Computed values

Calculations on HfSnSe2S2 [P1] with PBE yield a mixing energy relative to HfSnS4 and HfSnSe4 in the Pc structure of 15.16 meV per atom.